Computed values

compound, space group, case, method, remark, result, experimental value
Co3Sn7, Im-3m, -, HSE, -, density of states within about 0.4 eV of the Fermi level 0.301 states/eV per atom, -
Al5Si (10-10), P-62m, 16.9 Å thin film, r2SCAN+rVV10, -, work function 4.21 eV, -
Ni7Si, Fm-3m, "neutral carbon interstitial (C_{i}), supercell of 32 atoms, under nickel-rich conditions", r2SCAN-L, doubtful: it includes the strain energy of another functional's geometry, formation energy 1.84 eV, -
K2CdGeO4, I-4, "gallium-on-germanium substitution (Ga_{Ge}), 1 out of 4", r2SCAN+rVV10, -, net spin moment of the cell 1 μB; largest spin moment on one atom 0.149 μB, -
Sr2PtAl (11-20), R3m, 6.5 Å thin film, HSE, -, calculated band gap 0.00 eV, -
Si7C, Cm, "gallium-on-carbon substitution (Ga_{C}) (site 2 of 2), 1 out of 4", r²SCAN, -, density of states within about 0.4 eV of the Fermi level 0.130 states/eV per atom, -
hexagonal UPt3, -, -, LDA, -, net magnetic moment 0.25 μB per atom, -
RhPtPd2Ga2, -, "(110) surface slab, about 7 Å thick, orientation given in the ordered crystal's axes, with aluminum in place of the outermost gallium", r²SCAN, -, density of states within about 0.2 eV of the Fermi level 0.529 states/eV per atom, -
AsS2, -, "neutral arsenic-on-sulfur antisite (As_{S}) (next to 1 S) in a sheet, periodic cell with 30 atoms", HSE, -, calculated widest gap near the Fermi level 1.855 eV; calculated gap between filled and empty levels 0.000 eV, -
Ca2RhAl3 (10-10), P63/mmc, 14.4 Å thin film, HSE12s, -, density of states within about 0.2 eV of the Fermi level 0.429 states/eV per atom, -
TaNi3, -, "(0001) film, about 13 Å thick, with Co for the outermost Ni", BEEF-vdW, -, net magnetic moment 0.07 μB per atom, -
NaCl-type gallium(III) nitride (110), -, 4.5 Å thin film, HSE, -, work function 4.84 eV, GaN (P63mc): work function = 4.1 eV
YWN3 (100), Ama2, 7.5 Å thin film, HSE, -, surface energy 1.37 J/m², -
KGeCl3, P21/m, "Ga substituting for Ge, 1 in 6", GGA-PBEsol, -, net spin moment of the cell 1 μB; largest spin moment on one atom 0.257 μB, -
Mg3Rh2PdIn3, P-62m, "Cu substituting for Rh, 1 in 6", r²SCAN, -, lattice constant a 7.628 Å; lattice constant c 3.166 Å; mean distance from the doped site to its 11 nearest neighbours 2.892 Å; change in volume per atom 0.219 %, -
Au2AgAl, P4/mmm, "neutral Ag-on-Au antisite, 32-atom cell", GGA-PBEsol, -, density of states within about 0.4 eV of the Fermi level 0.288 states/eV per atom, -
ScZr2P, Cmcm, "B substituting for P, 1 in 6", r²SCAN, -, density of states within about 0.4 eV of the Fermi level 0.799 states/eV per atom, -
SrMgAl4, P6/mmm, -, PET-OMat-S (machine-learned potential), without LO-TO splitting, highest zone-center phonon frequency 306 cm⁻¹, -
strontium orthosilicate (Sr2SiO4), Fddd, "(001) surface, 9.7 Å thin film", HSE, -, calculated band gap 4.88 eV, -
aluminium sulfide (Al2S3), Cm, -, r²SCAN, -, volume 21.8 Å³ per atom, -
HfGaAl (100), P4/nmm, 7.7 Å thin film, LDA, -, density of states within about 0.2 eV of the Fermi level 0.562 states/eV per atom, -
MnPdCo3Ni3, Pm, -, optB86b-vdW, -, density of states within about 0.4 eV of the Fermi level 1.224 states/eV per atom; spin polarisation near the Fermi level -54.21 %; largest spin moment on one atom 3.250 μB, -
Ru3Co2Ni2 (0001), R-3m, 14.3 Å thin film, r²SCAN, -, surface energy 2.18 J/m², -
VAl2Cl8, C2/c, "neutral aluminum vacancy defect (Va_{Al}), periodic cell with 44 atoms", sX-LDA, -, calculated gap between filled and empty levels 2.282 eV; net spin moment of the cell 9 μB; largest spin moment on one atom 2.741 μB, -